{"compound": "hexagonal Mn4GaGeC2", "space_group": "P-6m2, No. 187", "method": "r2SCAN", "bare intraband plasma frequency ħω_p [eV]": 2.90, "minimum unscreened plasma energy over polarizations [eV]": 2.20, "lowest-energy plasmon [eV]": 14.06, "solar absorptance at zero transmittance [%]": 46, "T_lum (film thickness 10 nm) [%]": 19, "spectral width of the indefinite-permittivity range [eV]": 0.00}
{"compound": "Y3RhPd2In3", "space_group": "P-62m", "method": "r2SCAN", "bare intraband plasma frequency ħω_p [eV]": 3.80, "minimum unscreened plasma energy over polarizations [eV]": 3.50, "lowest-energy plasmon [eV]": 12.63, "solar absorptance at zero transmittance [%]": 44, "T_lum (film thickness 10 nm) [%]": 32, "spectral width of the indefinite-permittivity range [eV]": 0.00}
{"compound": "Sc3Cu2Zn4", "space_group": "C2/m", "method": "r2SCAN", "bare intraband plasma frequency ħω_p [eV]": 4.21, "minimum unscreened plasma energy over polarizations [eV]": 3.29, "lowest-energy plasmon [eV]": 13.55, "plasmonic quality factor −ε1/ε2 at 633 nm": 0.67, "solar absorptance at zero transmittance [%]": 37, "T_lum (film thickness 10 nm) [%]": 40}
{"compound": "tetragonal Sr4SnRuO8", "space_group": "P4/mmm, No. 123", "method": "r2SCAN", "bare intraband plasma frequency ħω_p [eV]": 1.70, "minimum unscreened plasma energy over polarizations [eV]": 0.02, "lowest-energy plasmon [eV]": 0.98, "interband absorption onset energy [eV]": 2.24, "width of the transparent region above the plasmon frequency [eV]": 1.26, "solar absorptance at zero transmittance [%]": 83}
{"compound": "orthorhombic Sc5Rh6Ga", "space_group": "Immm, No. 71", "method": "r2SCAN", "bare intraband plasma frequency ħω_p [eV]": 3.23, "minimum unscreened plasma energy over polarizations [eV]": 3.03, "lowest-energy plasmon [eV]": 12.21, "plasmonic quality factor −ε1/ε2 at 633 nm": 0.33, "solar absorptance at zero transmittance [%]": 43, "T_lum (film thickness 10 nm) [%]": 40}
{"compound": "tetragonal Mg4HfPd15", "space_group": "P4/mmm, No. 123", "method": "r2SCAN", "bare intraband plasma frequency ħω_p [eV]": 4.46, "minimum unscreened plasma energy over polarizations [eV]": 3.99, "solar absorptance at zero transmittance [%]": 37, "T_lum (film thickness 10 nm) [%]": 21, "spectral width of the indefinite-permittivity range [eV]": 0.00, "mean imaginary part of the interband dielectric function from 800 to 2500 nm": 35}
{"compound": "trigonal V2CSe2", "space_group": "P-3m1, No. 164", "method": "r²SCAN+rVV10", "bare intraband plasma frequency ħω_p [eV]": 1.89, "minimum unscreened plasma energy over polarizations [eV]": 0.58, "lowest-energy plasmon [eV]": 7.85, "solar absorptance at zero transmittance [%]": 52, "T_lum (film thickness 10 nm) [%]": 23, "spectral width of the indefinite-permittivity range [eV]": 0.00}
{"compound": "cubic Hf6Ru7Ga16", "space_group": "Fm-3m, No. 225", "method": "r2SCAN", "bare intraband plasma frequency ħω_p [eV]": 2.46, "lowest-energy plasmon [eV]": 18.18, "plasmonic quality factor −ε1/ε2 at 633 nm": 0.22, "solar absorptance at zero transmittance [%]": 41, "T_lum (film thickness 10 nm) [%]": 29, "mean imaginary part of the interband dielectric function from 800 to 2500 nm": 56}